According to r2SCAN, Ni segregated at the Σ5 (210)[001] symmetric tilt grain boundary in fcc Rh (most favorable segregation site, 1 solute per 0.81 nm²) has a shortest Ni-Rh distance from the solute of 2.33 Å, a Bader charge of the Ni solute of 0.21 e, a Hirshfeld magnetic moment of the Ni solute of 0.76 μB and a Voronoi volume of the Ni solute of 13.7 Å³.